Simulation summary

When TiMoSi2 in Pmm2 is calculated with LDA, the V/N is 14.1 Å³ per atom. When PbCdSeTe in R3m is calculated with SevenNet-0 (machine-learned potential), the formation energy per atom is -0.46 eV per atom.